DFT results

Within r2SCAN+rVV10, hexagonal NaTi5O4 (space group P63/mmc) (remark: the magnetic order is undecided) is found to have a largest atomic magnetic moment of 0.20 Bohr magnetons, a μ_0M_s of 0.11 T, an absolute spin polarisation at the Fermi level of 61 % and an energy of the lowest non-ferromagnetic order relative to the ferromagnetic state of 0.0 meV per magnetic atom. Within r2SCAN, tetragonal LuFe2P2 (space group I4/mmm) is found to have an E_f of -0.86 eV/atom. portlandite (Ca(OH)2) was studied in r2SCAN+rVV10, where its E_f equals -2.05 eV/atom. Measurements on it find a formation enthalpy of -986 kJ/mol (298 K). Within r2SCAN, tetragonal Ti2VCN2 (space group I4/mmm) is found to have a total magnetic moment per atom of 0.00 μB/atom.